HfSnO4 (space group Cmmm) / GGA-PBE / cell volume per atom 12.7 Å³/atom
CsLuS2O8 (space group C2/m), +1% isotropic strain within the (100) plane / MACE-MPA-0+D3(BJ) (machine-learned potential) / cell volume per atom 18.4 Å³/atom
Pb3SrNb2O9 (space group P-3m1) / MACE-MPA-0 (machine-learned potential) / cell volume per atom 16.4 Å³/atom
SnSi7C8 (space group P3m1) / PET-OMat-S+D3(BJ) (machine-learned potential) / cell volume per atom 10.9 Å³/atom